formula; symmetry; case; experimental value; functional; remark; theoretical E_g [eV]
elpasolite Cs2NaYbF6; -; -; -; DSH; 4f levels left out; 12.70
C8H6N2O2Se4; P-1; +1.6% biaxial strain in the (100) plane, other dimensions held; -; HSE06+D3(BJ); -; 1.39
NbWMn2; Pm-3m; -; -; HSE06; -; 0.00
Al6N5P; R3; -; -; LDA; -; 2.63
tetragonal ordered MgSe0.8Te0.2; I4/m; -; -; GW (G₀W₀@r2SCAN); -; 2.84
tetragonal Y3Fe2Au; P4/mmm; -; -; HSEsol; -; 0.00
tetragonal V2NbGa2; P4/mbm; -; -; SCAN+rVV10; -; 0.00
Cu2In2Te3S; C2; -; -; PBEsol; doubtful: the gap is so narrow that the bands may be crossed or inverted; 0.10
trigonal Li2TeCl6; P-31c; -; -; PBEsol+D3; -; 2.89
tetragonal La3Cu2O7; I4/mmm; using the La3Pd2O7 cell parameters; -; HSE06; -; 0.00
monoclinic Pb2BiTaO6; C2/m; -; -; LDA; -; 1.58
triclinic Fe9Al8In4; P1; (100) biaxial strain, ε = +2.25%; -; WC; -; 0.00
Ta3Hf2W3; Immm; -; -; optB86b-vdW; -; 0.00
Sn2MgO3; Pmn21; +2% biaxial strain in the (001) plane, other dimensions held; -; HSE06; -; 2.21
orthorhombic MgSc3S; Cmcm; -; -; TM; -; 0.00
rhombohedral Ag2F3; R-3c; initial symmetry R-3c; -; HISS; doubtful: the run may have ended in a false, metastable or unconverged electronic or spin state; 0.00
trigonal NbW3S7Se; P3m1; at a pressure of 1 GPa; -; LDA+SOC; -; 0.00
orthorhombic BaBiCuTe3; Cmcm; using the BaYCuTe3 cell parameters; -; B3PW91; -; 1.95
triclinic C18H14O2S2; P-1; -; -; r2SCAN+rVV10; -; 0.89
chalcopyrite silver indium telluride; -; (100) biaxial strain, ε = +1%; unstrained AgInTe2 (chalcopyrite, I-42d): band gap = 0.95 eV; HSEsol; -; 0.86
orthorhombic CsNa2As; Pmmn; -; -; HSE06; -; 0.71
Np2Ni2In; P4/mbm; +1.2% uniaxial strain along [110]; -; HSE06; not the ground state; 0.00
trigonal NaFeAlH6; P312; (0001) biaxial strain, ε = -0.75%; -; PBEsol; -; 1.32
H8As2ClF; F-43m; -; -; HSE06; -; 6.18
monoclinic CaAu2GeS2Se2; C2; (100) biaxial strain, ε = +1.2%; -; HSE06+D3; -; 1.84
orthorhombic ordered Cs0.25Rb0.25Li0.5Br; Imm2; strained +2.4% in shear between [100] and [010]; -; DD-PBE0; -; 6.94
trigonal Zr3VC2P2; P-3m1; -; -; HSEsol; -; 0.00
tetragonal TiFe3Al2; P4/mmm; -; -; HSE06; -; 0.00
monoclinic C16H11BrO; P2_1/c; at a pressure of 1 GPa; -; r2SCAN+D3(BJ); -; 1.95
monoclinic C5H5ClIN; P2_1/m; uniaxial strain ∥ [001]: -2.25%; -; GW (G₀W₀@r2SCAN); -; 4.64
hexagonal Nb4Cu3; P6/mmm; -; -; HISS; -; 0.00
tetragonal InYPd5AsP; P4mm; -; -; r2SCAN-L; -; 0.00